Sc3Fe [Cmcm], double counting: fixed, bands: r2scan, kelvin: 600 | r²SCAN+DMFT at 600 K with a fixed double counting (remark: with mostly assumed scattering) | paramagnetic PF (DMFT, 600 K) 0.0 μW/(cm K²) | electronic contribution to the thermal conductivity of the paramagnetic phase at 600 K (DMFT) 12.7 W/mK